## Fe2SnCl8 (C2/m)
HSE06 results
calculated E<sub>g</sub>: 2.45 eV

## rhombohedral C<sub>2</sub>EuMgO<sub>6</sub> (R-3, No. 148)
r2SCAN results
electron effective mass: 1.10 m_0